Computed values

GdPd$_{3}$H in P4mm
functional: DFT (r2SCAN)
absolute H-induced volumetric strain relative to the emptied crystal: 3.7 %

Th$_{2}$AlH$_{4}$ in I4/mcm
functional: DFT (r2SCAN)
absolute H-induced volumetric strain relative to the emptied crystal: 12.2 %